Computed values

* Cu2S5Sb2, cadmium substituting for antimony in a sheet, 1 out of 8: N12 (remark: doubtful: it includes the strain energy of another functional's geometry) substitution energy 0.38 eV
* intermetallic Mg14ZrAl (space group No. 38), lead substituting for magnesium (site 5 of 7), 1 out of 28: SOGGA substitution energy -0.22 eV
* As3Ga6P2Sb (space group No. 25), indium substituting for gallium (site 1 of 4), 1 out of 12: AM05 (remark: doubtful: it includes the strain energy of another functional's geometry) substitution energy 0.41 eV
* tantalum palladium sulfide Ta2PdS6 (space group No. 12), silicon substituting for sulfur (site 3 of 3), 1 out of 18: r²SCAN+D3(BJ) substitution energy 2.79 eV
* Ni3Sn (space group P63/mmc), Ga substituting for Sn, 1 in 6: TM (remark: doubtful: it includes the strain energy of another functional's geometry) substitution energy -0.09 eV
* intermetallic MgHfNiZn (space group No. 216), indium substituting for magnesium, 1 out of 8: BEEF-vdW substitution energy -0.05 eV
* Ta2Se (space group P4/nmm), Zr substituting for Ta (14-fold site), 1 in 16: MACE-MPA-0 (machine-learned potential) (remark: doubtful: it includes the strain energy of another functional's geometry) substitution energy 0.35 eV
* hafnium zirconium niobium sulfide Hf2ZrNbS8 (space group No. 164), antimony substituting for sulfur (site 1 of 4), 1 out of 24: PET-MAD-S 1.6 (machine-learned potential) (remark: doubtful: it includes the strain energy of another functional's geometry) substitution energy 3.37 eV
* hexagonal B2Hf, tellurium substituting for boron, 1 out of 16: SevenNet-0 (machine-learned potential) substitution energy 5.63 eV
* intermetallic CuHf2Bi3 (space group No. 115), antimony substituting for bismuth (8-fold site), 1 out of 12: r²SCAN+D3(BJ)+SOC substitution energy -0.76 eV
* CNSc3Sn (space group No. 164), sulfur substituting for nitrogen, 1 out of 6: DFT-LDA (remark: doubtful: it includes the strain energy of another functional's geometry) substitution energy 0.96 eV
* MoS3TaTe (space group No. 10), antimony substituting for molybdenum, 1 out of 4: r²SCAN+rVV10 substitution energy 3.86 eV